{"compound": "Cu (111), bare", "system": "reaction CCTBA → Co2(CO)5(C6H10)* + CO* (CCTBA = dicobalt hexacarbonyl tert-butylacetylene) at a full inhibitor layer of aniline (bound by aniline → C6H6N* + ½ H2; 5.4 per nm²), less one molecule per cell,, supercell area 1.48 nm², p_gas = 10 Pa", "method": "transition-state theory on optB88-vdW//r²SCAN+rVV10", "remark": "not checked against measurements; a higher saddle may lie on the way; a product has no bond to the surface, and might desorb; a surface atom is drawn up, over an unknown barrier; an unconfirmed saddle; with estimated vibrations", "log10 of the backward rate constant (s⁻¹) at 250 °C": 2.5}
{"compound": "TiN(111), with a full layer of O in the places of the next N, and H on one O in three, carrying the product of O-H* + Ru(dmbd)(CO)3 → O-Ru(CO)3(dmbd·H)*", "system": "reaction Ru(CO)3(dmbd·H)* + H2 → Ru(CO)2(dmbd·H)(H2)* + CO, supercell area 0.93 nm², p_gas = 10 Pa", "method": "transition-state theory on r²SCAN+rVV10", "remark": "not checked against measurements; a structure isn't fully relaxed", "log10 of the backward rate constant (s⁻¹) at 250 °C": 11.2, "Arrhenius activation energy for desorption of the gaseous product at 250 °C [eV]": 0.25, "log10 A (s⁻¹) for desorption of the gaseous product at 250 °C": 14.4, "lg(k_des/s⁻¹) for gaseous product desorption, T = 250 °C": 12.0}
{"compound": "bare W(110)", "system": "reaction Hf(MeCp)2Me2 → C14H19Hf* + H* (by C-H scission; Hf(MeCp)2Me2 = dimethylbis(methylcyclopentadienyl)hafnium) at a full inhibitor layer of (dimethylamino)trimethylsilane (bound by SiMe3(NMe2) → SiC5H14N* + ½ H2; 2.0 per nm²), less one molecule per cell,, 1.48 nm² cell, gas at 10 Pa", "method": "transition-state theory on optB88-vdW//r²SCAN+rVV10", "remark": "not checked against measurements; other bonds change too; with estimated vibrations", "log10 of the backward rate constant (s⁻¹) at 250 °C": 6.7, "log10 of the probability of reaction per gas-surface collision at 250 °C": 0.0}
{"compound": "bare Ru(10-10)", "system": "reaction Hf(NMe2)4 → C8H23HfN4* + H* (by C-H scission; Hf(NMe2)4 = tetrakis(dimethylamido)hafnium) at a full inhibitor layer of aniline (bound by aniline → C6H6N* + ½ H2; 3.3 per nm²), less one molecule per cell,, 0.92 nm² cell, gas at 10 Pa", "method": "transition-state theory on rev-vdW-DF2//r²SCAN+rVV10", "remark": "not checked against measurements; its electronic state is in doubt; r2SCAN+rVV10's magnetism here may be an artefact; with estimated vibrations", "log10 of the backward rate constant (s⁻¹) at 250 °C": 6.0, "log10 of the probability of reaction per gas-surface collision at 250 °C": -7.4}